Calculated properties

formula; method; Hirshfeld charge on the Ti in the first product [e]; N-H distance (new bond in the second product) [Å]; N-H Mayer bond order (new bond in the second product); Hirshfeld charge on the N in the second product [e]
gas-phase abstraction Ti(N(CH3)2)2Cl2 + NH2 → Ti(CH3NCH2)(N(CH3)2)Cl2 + NH3; ωB97X-D3(BJ); 0.38; 1.01; 1.00; -0.33